First-principles data

With r²SCAN, we obtain for Zn2TeS (space group I-42d) a bulk modulus B of 62 GPa.
With r2SCAN+rVV10, we obtain for the (10-17) surface of RbTbO2 (space group R-3m) a surface formation energy of 0.82 J/m2.
With r2SCAN+rVV10, we obtain for AgSbTe (space group #12) a volumetric mass density of 7.10 g/cc, a formation energy with respect to competing phases of 50 meV atom⁻¹, a cohesive energy per atom of 2.85 eV atom⁻¹ and a Fermi-level density of states of 0.21 per eV per atom.
Calculations on 1T-ZrS2 (space group #164) with r²SCAN yield a shear modulus of 20 GPa and a Young's modulus of elasticity of 47 GPa.
With r2SCAN+rVV10, we obtain for Sc4Ba3O9 (space group #166) a heat of formation of -3.59 eV atom⁻¹.
With r²SCAN, we obtain for the (201) surface plane of Ni4YAs2 (space group #136) (no spin) a surface formation energy of 1.48 J/m2.
Calculations on the (11-2) surface plane of Ti2Li6O7 (space group #15) with r²SCAN yield a surface formation energy of 0.85 J/m2.
Calculations on the (0001) surface plane of MnCdTe2 (space group #160) with r²SCAN (remark: may be polar) yield a surface formation energy of 0.59 J/m2.
With r2SCAN+rVV10, we obtain for the (112) surface plane of α-RbN3 (space group #140) an ionization potential (IP) of 4.78 eV.
Calculations on Co3FeNb2 (space group #194) with r²SCAN yield a magnetic moment per atom of 0.00 μ_B/atom.
With r²SCAN, we obtain for BiSO4F (space group #12) a volumetric mass density of 5.24 g/cc, a formation energy with respect to competing phases of 12 meV atom⁻¹ and a cohesive energy per atom of 4.17 eV atom⁻¹.
Calculations on LiSi3P3 (space group Pbam) with r²SCAN yield a volume per atom of 21.9 Å³/atom.
Calculations on the (20-25) surface plane of Al3NiZr2 (space group #166) (no spin) with PBEsol yield a surface formation energy of 2.13 J/m2.
Calculations on Sn2CdBeP4 (space group #82) with r2SCAN+rVV10 yield a bulk modulus B of 74 GPa.
With r²SCAN, we obtain for the (111) surface plane of γ′-AlNi3 a surface formation energy of 2.12 J/m2.
Calculations on MgB2C2 (space group #58) with HSE06 yield a computed VBM–CBM gap of 2.25 eV.